Simulation summary

Compound  Symmetry  Case  Functional  Volume [Å3/atom]
CdSi₀.₆₃₃Sn₀.₃₆₇P₂  I4̄2d, no. 122  random solid solution  r²SCAN+rVV10  22.5
AgTa₂S₄ (silver tantalum sulfide)  P3̄m1, no. 164  -  r²SCAN+rVV10  18.2